Crystal & Space group & System & Method & Remark & Result \\
\hline
rhombohedral Sn$_{7}$RhO$_{16}$ & R$\bar{3}$ & - & r²SCANh & - & calculated bandgap 1.25 eV \\
rhombohedral In$_{2}$MgN$_{2}$ & R$\bar{3}$m & - & DFT (r2SCAN) & - & density 6.43 g/cc; energy above the lowest-energy combination of other phases 12 meV/atom; cohesive energy of the solid 3.57 eV atom⁻¹ \\
orthorhombic Bi$_{2}$Sr$_{3}$O & Pbam & - & DFT (r2SCAN) & - & density 6.21 g/cc; energy above the lowest-energy combination of other phases 68 meV/atom; cohesive energy of the solid 3.74 eV atom⁻¹; total density of states (TDOS) at E$_{F}$ 0.06 per eV per atom \\
monoclinic V$_{6}$O$_{13}$ & C2/m & - & r²SCAN+U & the magnetic order is undecided & site magnetic moment (max.) 0.80 Bohr magnetons; saturation magnetization 0.21 T; Fermi-level spin polarization magnitude 100 %; lowest energy among non-FM spin configurations, referenced to FM 1 meV per magnetic atom \\
monoclinic GaMgAgTe$_{3}$ & Cc & - & r²SCAN+rVV10 & - & density 5.18 g/cc; energy above the lowest-energy combination of other phases 24 meV/atom; cohesive energy of the solid 3.11 eV atom⁻¹ \\
tetragonal SnZn$_{12}$Mg$_{3}$Te$_{16}$ & I$\bar{4}$m2 & (114) facet & DFT (r2SCAN) & - & surface energy 0.26 J/m^2 \\
cubic ZnMo & Fd$\bar{3}$m & - & DFT (r2SCAN) & - & density 9.24 g/cc; energy above the lowest-energy combination of other phases 173 meV/atom; cohesive energy of the solid 3.43 eV atom⁻¹; total density of states (TDOS) at E$_{F}$ 0.41 per eV per atom \\
β-MoMgO$_{4}$ & - & - & DFT (r2SCAN) & - & electronic contribution to the dielectric constant from r2SCAN 3.17 \\